Task: estimate the LAK on r²SCAN geometries result for an O atom (bonded to 1 Ga and 3 Zn; 2.84 Å from the defect) at an O vacancy holding one H (charge +1; as H on metal; the missing O was bonded to 3 In and 1 Ga; nearest metals In at 2.1 Å, In at 2.2 Å, Ga at 2.3 Å, In at 2.3 Å and Ga at 3.3 Å) in amorphous InGaZnO$_{4}$ (remark: such values missed their lab check; a learned potential made the glass).
Answer: quadrupole coupling C_Q of ¹⁷O -4.01 MHz